DFT results

When Zn4S2TeSe [P-4m2, No. 115] (SL with (m, n) = (1, 1)) is calculated with GLLB-SC, the electron effective mass is 0.15 electron masses.
When HgZnSSe [P3m1] is calculated with r2SCAN meta-GGA, the lattice constant a is 4.086 Å, the lattice constant c is 6.739 Å, the density is 6.427 g/cm³, the mean distance to the nearest neighbour is 2.421 Å and the mean distance from Hg to its 4 nearest neighbours is 2.580 Å.